Calculations on Mn incorporated on Al or Ga sites at the Al0.25Ga0.75N/GaN(0001) heterojunction interface (2.85×10¹⁴ cm⁻²) with DFT-r2SCAN yield a ΔE (substituting for Ga in bulk GaN, relative to the main interface site) of 0.01 eV, an impurity energy on the gallium sublattice in the fifth atomic plane of GaN, referenced to the principal interfacial site of 0.01 eV, a relative energy ΔE at the substitutional Ga site in the third atomic layer of GaN (main interface site taken as zero) of 0.01 eV, a relative energy when substituting for Ga in the first GaN atomic layer (main interface site = 0) of 0.00 eV, an E_rel (Al site, Al0.25Ga0.75N atomic layer 2, main interface site = 0) of 0.03 eV and a ΔE (substituting for Al in bulk Al0.25Ga0.75N, relative to the main interface site) of 0.04 eV.